Compound & Symmetry & Case & Functional & Remark & Result \\
\hline
Mg4Pt2InAl & P-6m2 & point defect Sn_In, 1 out of 4 & HSE06 & doubtful & DOS within ~0.4 eV of EF 0.218 states/eV per atom \\
Li2PbGeS3Se & Cm & (010) facet, 13.8 Å thick film & EV93 & - & electron affinity χ 2.46 eV \\
TaRh3 & - & (111)-oriented slab, around 11 angstroms thick, outermost rhodium swapped out for cobalt & HSE06 & - & DOS within ~0.2 eV of EF 0.250 states/eV per atom; spin polarization near EF -23.09 %; largest single-site spin moment (m_max) 1.965 μB \\
Hf3N & P6322 & - & LDA & - & calculated bandgap energy 0.00 eV \\
FePd2Cu & - & (100)-oriented slab, ~8 Å thick ({110} of the parent tetragonal lattice) & r2SCAN & - & DOS within ~0.2 eV of EF 0.627 states/eV per atom; spin polarization near EF -58.20 %; largest single-site spin moment (m_max) 3.566 μB \\
TiRhCu & I4mm & (110) facet, 8.9 Å thick film & HSE06 & - & calculated bandgap energy 0.00 eV \\
MgZrTiO5 & C2/m & - & rigid-ion Morse (force field) & - & atomic volume 12.8 Å³ per atom \\
Cu2MoSe4 & I-42m & nanosheet, 2-layer slab & r2SCAN+rVV10 & - & average electron effective mass 0.96 m₀ \\
In3GaScAlP6 & C2 & - & HSE06 & - & 50th-percentile optical transition energy 4.964 eV; mixing energy relative to In3GaAl2P6 and In3GaSc2P6 in the C222 structure 1.843 meV/atom \\
Chevrel-phase Mo6BiSe8 & - & point defect Br_Se (4-fold site), 1 out of 16 & LDA & doubtful: the cells may differ in a second way, such as a distortion that only some of them made, so their differences needn't come from the stated change & DOS within ~0.4 eV of EF 0.359 states/eV per atom \\
GeSiO4 & P-42_1m & (001) facet, 5.6 Å thick film & r2SCAN & - & ionization energy 8.38 eV \\
Pb4Hf3TiO12 & Pm & point defect Al_Pb (site 2 of 3), doped with 12.5% aluminum & HSE06 & - & calculated maximum bandgap in the neighbourhood of the Fermi energy 2.093 eV; calculated E_LUMO − E_HOMO 1.702 eV; M_tot per cell 1 μB; largest single-site spin moment (m_max) 0.730 μB \\